{"formula": "isolated Al adatom at an W-alloyed B-type step edge on Al(111) (W in alternate edge sites)", "xc": "transition-state theory on PBEsol with r2SCAN+rVV10's prefactor", "remark": "the same calculation in r2SCAN+rVV10 missed its lab check on barriers; the added element's arrangement is assumed", "single-path rate of adatom descent at the step via the hopping mechanism at 25 °C [s⁻¹]": 9.5e+10}
{"formula": "a single Ir adatom at a close-packed step of Ni(100)", "xc": "transition-state theory on RPBE", "remark": "the same calculation in r2SCAN+rVV10 missed its lab check on barriers; the adatom is metastable, as it's lower once it enters or rearranges the surface", "single-path rate of adatom descent at the step via the hopping mechanism at 25 °C [s⁻¹]": 1.5e-13, "single-path rate of adatom descent at the step via the hopping mechanism at 100 °C [s⁻¹]": 1.8e-08, "single-path rate of adatom descent at the step via the hopping mechanism at 250 °C [s⁻¹]": 0.011, "single-path rate of adatom descent at the step via the hopping mechanism at 400 °C [s⁻¹]": 17}
{"formula": "single Mg atom adsorbed at an A-type, square-microfaceted step of Ru(0001)", "xc": "transition-state theory on PBEsol", "remark": "the same calculation in r2SCAN+rVV10 missed its lab check on barriers", "single-path rate of adatom descent at the step via the hopping mechanism at 25 °C [s⁻¹]": 3.5e+07, "single-path rate of adatom descent at the step via the hopping mechanism at 100 °C [s⁻¹]": 3.2e+08, "single-path rate of adatom descent at the step via the hopping mechanism at 250 °C [s⁻¹]": 3.9e+09, "single-path rate of adatom descent at the step via the hopping mechanism at 400 °C [s⁻¹]": 1.6e+10}
{"formula": "single Ag adatom at a close-packed step of Au(100)", "xc": "transition-state theory on PBEsol with r2SCAN+rVV10's prefactor", "remark": "the same calculation in r2SCAN+rVV10 missed its lab check on barriers", "single-path rate of adatom descent at the step via the hopping mechanism at 25 °C [s⁻¹]": 0.24, "single-path rate of adatom descent at the step via the hopping mechanism at 100 °C [s⁻¹]": 100, "single-path rate of adatom descent at the step via the hopping mechanism at 250 °C [s⁻¹]": 98000, "single-path rate of adatom descent at the step via the hopping mechanism at 400 °C [s⁻¹]": 4.5e+06}